Computed values

## hcp Re (space group P63/mmc)
r2SCAN+rVV10 results
N(E) within ~0.4 eV of EF: 0.785 states/eV per atom

## tetragonal Ti2NbN3 (space group I4/mmm, No. 139), W substitutional on Nb, 1 in every 5 substituted
DFT (LDA) results
N(E) within ~0.4 eV of EF: 0.429 states/eV per atom